Compound & Theory & Remark & Reaction energy (each species adsorbed separately) [eV] \\
\hline
surface reaction CH$_{2}$C(O)CHC* + O* ⟶ CHC(O)CHC* + OH* on the Mo(110) slab & r²SCAN+rVV10//rev-vdW-DF2 & not checked against measurements & 1.17 \\
the reaction RhHF5* → RhF5* + H* on Rh(111) & optB88-vdW//rev-vdW-DF2 & this method puts whole depositions too far uphill & -0.89 \\
dissociation of Ta(NH$_{2}$)Br$_{2}$* into Ta(NH)Br$_{2}$* and H* on N-terminated ε-TaN(10$\bar{1}$1) & RPBE//rev-vdW-DF2 & this method puts whole depositions too far uphill & -1.39 \\
conversion of adsorbed MoO(NH)Cl$_{2}$ to adsorbed MoO(HCl)NCl on Mo/N-terminated β-Mo$_{2}$N(001) & optB88-vdW//rev-vdW-DF2 & this method puts whole depositions too far uphill; a bond is so stretched that an adsorbate may be little more than its pieces & 2.15 \\